Simulation summary

SnPbGe2F8 in P1 was studied in PBE0 (remark: doubtful: it includes the strain energy of another functional's geometry), where its energy of mixing from SnGeF4 and PbGeF4 in the P21 structure equals -2.044 meV/atom.